| Compound | Symmetry | System | Method | Remark | Result |
|---|---|---|---|---|---|
| Sb | - | (0001) film, about 15 Å thick | DFT (LDA) | doubtful | density of states within about 0.2 eV of the Fermi level 0.127 states/eV per atom |
| YCd2 | P6/mmm | (11-20) surface, 12.4 Å film | PET-OMat-S (machine-learned potential) | - | surface energy 0.93 J/m2 |